{"formula": "isolated neutral As–Sn diatomic system", "case": "lowest state identified, spin-unrestricted SCF", "xc": "scalar-relativistic r2SCAN", "expectation value of the total spin-squared operator S² at r = 0.3 Å": 0.75, "expectation value of the total spin-squared operator S² at r = 0.35 Å": 0.75, "expectation value of the total spin-squared operator S² at r = 0.4 Å": 1.75, "expectation value of the total spin-squared operator S² at r = 0.45 Å": 3.75, "expectation value of the total spin-squared operator S² at r = 0.5 Å": 3.75, "expectation value of the total spin-squared operator S² at r = 0.6 Å": 3.75}
{"formula": "an isolated pair of neutral Sr and Nb atoms", "case": "lowest electronic state found, spin-unrestricted", "xc": "scalar-relativistic r2SCAN", "expectation value of the total spin-squared operator S² at r = 2.2 Å": 9.05, "expectation value of the total spin-squared operator S² at r = 2.4 Å": 9.24, "expectation value of the total spin-squared operator S² at r = 2.6 Å": 9.32}
{"formula": "isolated neutral B–Kr diatomic system", "case": "lowest state identified, spin-unrestricted SCF", "xc": "scalar-relativistic r2SCAN", "expectation value of the total spin-squared operator S² at r = 2.6 Å": 0.76, "expectation value of the total spin-squared operator S² at r = 2.8 Å": 0.76, "expectation value of the total spin-squared operator S² at r = 3 Å": 0.76}
{"formula": "isolated neutral Co–Nb diatomic system", "case": "lowest state identified, spin-unrestricted SCF", "xc": "scalar-relativistic r2SCAN", "expectation value of the total spin-squared operator S² at r = 2 Å": 3.26}